HSE06 gives Ru₃PtAl₄(112̄0) surface in R3̄m, no. 166 (4.2 Å thick layer) a work function of 4.75 eV.

rMS-RPBEl predicts that FeRh₄Si₂(101̄1) surface in R3̄m, no. 166 (6.9 Å thick layer) has a work function of 4.28 eV.